Compound, System, Functional, Remark, Nearest-neighbor distance of Sb [angstrom]
antimony interstitial in amorphous SiBCN with 8% hydrogen, "charge state +4, averaged over the lowest-energy site in each cell", r²SCAN, this method missed its lab check; the glass is a bond-switching model; the guest binds to a flaw of the glass in some cells, 2.13